Within r²SCAN, W2GeP (Cmm2) is found to have a density of electronic states g(E) within roughly 0.4 eV on either side of the Fermi level of 0.333 states/eV per atom.